First-principles data

## Cu2In2S3Te [C2], +2.4% shear strain between [100] and [010]
DFT-r2SCAN results
strain energy: 1.493 meV per atom
τ: 0.864 GPa

## silica (SiO2) [Ibam], uniaxial strain ∥ [100]: -3.6%
non-SCC DFTB (tight binding) results
strain energy: 2.501 meV per atom
σ_uniaxial (tensile > 0): -1.739 GPa

## ordered MgSiP0.5Sb0.5As [C2], -1.5% equibiaxial strain in (001)
vdW-DF3-opt1 results
strain energy: 3.729 meV per atom
average in-plane stress (σxx + σyy)/2 (tensile > 0): -1.569 GPa

## As7BGa5In [R3m], ε = +3% along [0001], all other strain components zero
PET-OMAD-S+D3(BJ) (machine-learned potential) results
strain energy: 8.885 meV per atom
σ_uniaxial (tensile > 0): 4.305 GPa

## germanium disulfide (GeS2) [P42/nmc], +3.6% shear deformation between [100] and [001]
PET-MAD-S 1.6+D3(BJ) (machine-learned potential) results
strain energy: 0.903 meV per atom
τ: 0.345 GPa

## ordered SnS0.4Te0.6 [Cm], +2% biaxial strain parallel to (001), zero out-of-plane strain
DFT-PBEsol results
strain energy: 5.908 meV per atom
average in-plane stress (σxx + σyy)/2 (tensile > 0): 1.619 GPa

## indium monoselenide (InSe) [C2/m], +1.5% equibiaxial strain in (100)
optB88-vdW results
remark: doubtful: it relaxed to a cell whose proportions differ from the given one's by over 8%
strain energy: 1.716 meV per atom
average in-plane stress (σxx + σyy)/2 (tensile > 0): 0.704 GPa

## Ca4AsP11 [P1], +2% biaxial strain in the (100) plane
DFT-PBEsol results
strain energy: 3.512 meV per atom
average in-plane stress (σxx + σyy)/2 (tensile > 0): 1.276 GPa

## yttrium dialuminide (YAl2) [P6/mmm], +2% equibiaxial strain in (0001)
DFT-r2SCAN results
remark: doubtful
strain energy: 7.624 meV per atom

## Mg3HgS4 [Cmmm], +1.8% shear strain between [100] and [010]
AM05 results
strain energy: 0.768 meV per atom
τ: 0.731 GPa

## HfZrGe2O8 [I-4m2], -0.8% biaxial strain in the (100) plane
DFT-r2SCAN results
strain energy: 2.375 meV per atom
average in-plane stress (σxx + σyy)/2 (tensile > 0): -4.127 GPa

## zinc blende aluminum arsenide, uniaxial strain ∥ [110]: -3%
CHGNet 0.3.0 (machine-learned potential) results
strain energy: 1.201 meV per atom
σ_uniaxial (tensile > 0): -0.679 GPa

## BrCl2F4IK4 [Amm2], -4.5% equibiaxial strain in (001)
DFT-r2SCAN results
strain energy: 9.840 meV per atom
average in-plane stress (σxx + σyy)/2 (tensile > 0): -1.508 GPa

## ceria (CeO2), -1% equibiaxial strain in (001)
PET-OMat-S+D3(BJ) (machine-learned potential) results
strain energy: 3.290 meV per atom
average in-plane stress (σxx + σyy)/2 (tensile > 0): -3.968 GPa

## ordered Sc0.25In0.25Ga0.5N [P2/m], uniaxial strain ∥ [001]: +1%
DFT-PBEsol results
strain energy: 0.846 meV per atom
σ_uniaxial (tensile > 0): 2.813 GPa

## lead diselenide (PbSe2) [Pa-3], +2.4% biaxial strain parallel to (111), zero out-of-plane strain
DFT-PBEsol results
strain energy: 9.018 meV per atom
average in-plane stress (σxx + σyy)/2 (tensile > 0): 1.890 GPa

## Br2ClHK4 [P2/m], +2.25% equibiaxial strain in (001)
DFT-PBEsol results
strain energy: 2.264 meV per atom
average in-plane stress (σxx + σyy)/2 (tensile > 0): 0.505 GPa

## ordered Cs0.2K0.4Rb0.4F [C2/m], uniaxial strain ∥ [001]: -1%
r2SCAN+D3(BJ)-ATM results
strain energy: 0.173 meV per atom
σ_uniaxial (tensile > 0): -0.255 GPa

## IrPtSn4 [P4/mmm], -1.6% equibiaxial strain in (001)
SG4 results
strain energy: 4.689 meV per atom
average in-plane stress (σxx + σyy)/2 (tensile > 0): -2.545 GPa

## ScTiMn4 [F-43m], -3% biaxial strain in the (111) plane, other dimensions held
PET-OMat-S (machine-learned potential) results
strain energy: 29.92 meV per atom
average in-plane stress (σxx + σyy)/2 (tensile > 0): -13.23 GPa

## Al2CO [R-3m], +3% biaxial strain in the (11-20) plane, other dimensions held
vdW-DF results
strain energy: 22.34 meV per atom
average in-plane stress (σxx + σyy)/2 (tensile > 0): 10.49 GPa

## cubic spinel cadmium indate, uniaxial strain ∥ [001]: +0.5%
r2SCAN+D4 results
strain energy: 0.092 meV per atom
σ_uniaxial (tensile > 0): 0.428 GPa

## aluminum nitride (AlN) [F-43m], uniaxial strain ∥ [111]: -1%
DFT (LDA) results
strain energy: 1.399 meV per atom
σ_uniaxial (tensile > 0): -4.428 GPa

## Cs2SeI4 [I4/mmm], +2.4% biaxial strain in the (001) plane
DFT-PBEsol results
strain energy: 1.940 meV per atom
average in-plane stress (σxx + σyy)/2 (tensile > 0): 0.247 GPa